{"formula": "rhombohedral sodium lithium tantalum oxide (NaLiTa2O6)", "sg": "R3, rhombohedral", "case": "Hf_{Ta} (site 2 of 2), 1 of 8 replaced", "xc": "DFT-r2SCAN", "largest atomic spin magnetic moment [μB]": 0.120}